Simulation summary

| Crystal | Symmetry | System | Method | Magnetic moment [μB per atom] |
|---|---|---|---|---|
| Nb₃VSe₈ | P3m1, No. 156 | +1.12% [0001]/[11̄00] shear strain | PBE+D3(BJ) | 0.09 |
| FePt₂Ni | P4/mmm, No. 123 | -1% uniaxial strain parallel to [001] | DFT-PBEsol | 1.16 |